At the DFT-r2SCAN level, the point defect He$_\text{i}$ in orthorhombic hafnium diphosphide (space group Pnma, #62) (remark: in a cell of 24 atoms) shows a binding energy E$_b$ of one inserted He atom of -2.95 eV and a volume change on inserting one He atom of 6.2 Å3.